Computed values

HSE06 run on CuxAg1−xAlS2 (x = 0.125) [I-42d, no. 122], random substitutional alloy finished: calculated band gap = 3.0 eV